| compound | system | method | remark | Arrhenius activation energy of desorption of the gaseous product (250 °C) [eV] | log10 of the rate constant of desorption of the gaseous product in s⁻¹ (250 °C) |
|---|---|---|---|---|---|
| amorphous SiO2 with 4.1 OH per 100 Å² of surface | reaction O-H* + Hf(NMe2)4 → O-Hf(NMe2)3* + HNMe2 (Hf(NMe2)4 = tetrakis(dimethylamido)hafnium) at a full inhibitor layer of trimethoxy(phenyl)silane (bound by SiPh(OMe)3 + H* → SiC8H11O2* + CH4O; 2.1 per nm²), less one molecule per cell,, at a gas pressure of 10 Pa, in a 1.45 nm² simulation cell | transition-state theory on HSE06-D3(BJ)//r2SCAN+rVV10 | not checked against measurements; one patch of a glass that a learned potential made; the reference layer relaxed to a lower form; the slab has a lower form; with estimated vibrations | 0.47 | 11.4 |
| amorphous Si3N4 surface with 4.3 NH2 nm⁻² and 4.3 NH nm⁻² | reaction C5H9O2* + H2O → tBuCOOH + OH* at a full inhibitor layer of pivalic acid (bound by tBuCOOH + NH2* → C5H9O2* + NH3; 3.4 per nm²), at a gas pressure of 10 Pa, in a 1.16 nm² simulation cell | transition-state theory on rev-vdW-DF2//r2SCAN+rVV10 | r2SCAN+rVV10 missed its lab check on layers' densities and losses; its edge-sharing tetrahedra may be unusually reactive; one patch of a glass that a learned potential made; the slab has a lower form | 0.79 | 10.0 |